{"formula": "AgCa2Si3", "sg": "Fmmm, orthorhombic", "case": "tin at the silicon position (site 2 of 2), 1 in 12", "xc": "PET-OMat-S (machine-learned potential)", "substitution energy [eV]": 0.50}
{"formula": "γ-CuTi-type AgTi", "case": "antimony at the titanium position, 1 in 16", "xc": "PBEsol", "substitution energy [eV]": -0.32}
{"formula": "HfNb3O6", "sg": "R-3", "case": "Y substituting for Hf, 1 in 4", "xc": "SevenNet-l3i5 (machine-learned potential)", "substitution energy [eV]": 0.16}
{"formula": "cubic palladium diselenide", "case": "lead at the palladium position, 1 in 8", "xc": "SOGGA", "remark": "doubtful", "substitution energy [eV]": 1.18}
{"formula": "Ta5As2P3", "sg": "P-6m2, hexagonal", "case": "sulfur at the phosphorus position (site 2 of 2), 1 in 9", "xc": "r²SCAN+SOC", "remark": "doubtful: it includes the strain energy of another functional's geometry", "substitution energy [eV]": -0.06}
{"formula": "Al2Mg2Se5", "sg": "P-3m1, trigonal", "case": "zinc at the aluminum position, 1 in 8", "xc": "LDA", "remark": "doubtful: it includes the strain energy of another functional's geometry", "substitution energy [eV]": 1.12}
{"formula": "CaSnO3", "sg": "R-3", "case": "Hf substituting for Ca, 1 in 6", "xc": "r2SCAN", "remark": "doubtful: two programs disagree under PBEsol", "substitution energy [eV]": -0.08}
{"formula": "delafossite CuYO2", "sg": "R-3m, rhombohedral", "case": "gallium at the copper position, 1 in 13", "xc": "SG4", "substitution energy [eV]": -0.16}
{"formula": "Cd3Pb3S4Se2", "sg": "Cm, monoclinic", "case": "aluminum at the cadmium position (next to 4 S), 1 in 9", "xc": "PBEsol", "substitution energy [eV]": -0.49}
{"formula": "Tl3AgTe2", "sg": "P2_1/c, monoclinic", "case": "mercury at the thallium position (12-fold site), 1 in 12", "xc": "PBEsol", "substitution energy [eV]": 0.74}
{"formula": "Al2Mo3W3", "sg": "Pmm2, orthorhombic", "case": "vanadium at the tungsten position (site 1 of 2), 1 in 12", "xc": "r2SCAN", "substitution energy [eV]": -0.44}
{"formula": "Al8Cu3Ru", "sg": "Pm-3m, cubic", "case": "zinc at the copper position, 1 in 6", "xc": "HSE06", "substitution energy [eV]": 0.47}
{"formula": "Sn5Pd2La4", "sg": "C2/m, monoclinic", "case": "calcium at the lanthanum position (15-fold site), 1 in 12", "xc": "r2SCAN", "substitution energy [eV]": 0.67}
{"formula": "BaCo2S3", "sg": "Cmcm", "case": "I substituting for S (4-fold site), 1 in 12", "xc": "PBEsol", "substitution energy [eV]": 1.86}
{"formula": "Ni5Ge3", "sg": "P6_3/mcm, hexagonal", "case": "aluminum at the germanium position, 1 in 12", "xc": "PET-MAD-S 1.6 (machine-learned potential)", "substitution energy [eV]": -0.68}
{"formula": "AuCu3-type Ga3Sc", "case": "tin at the gallium position, 1 in 24", "xc": "PBEsol", "substitution energy [eV]": 0.53}